intermediate in the aqueous cleavage of the Si-As bond of SiH2(OH)-AsH2 (a cluster model of arsenic-doped silicon) by water (helped by H3PO4), 3 further explicit waters, etchant at 1 mol/L, direct path with no adduct; at this point: with the bond whole by B3LYP-D4/C-PCM → Si-As bond distance (bond to the leaving group) 2.412 Å
first intermediate in the aqueous oxidation of the Si-As bond of SiH2(OH)-AsH2 (a cluster model of arsenic-doped silicon) by H2O2 with F⁻, 3 further explicit waters, etchant at 1 mol/L, its parts already together, multistep oxidation; at this point: adduct by B3LYP-D4/C-PCM → Si-As bond distance (bond to the leaving group) 2.607 Å, Si–F bond distance (new bond) 1.731 Å, angle of the new bond relative to the bond to the leaving group 175 °